one nitrogen atom adsorbed on a 1T-phase PtS₂ monolayer; GGA-PBEsol (remark: not checked against measurements; the adatom is metastable, as it's lower once it enters or rearranges the surface); adsorption energy referenced to the isolated gas-phase atom (negative if bound): -2.944 eV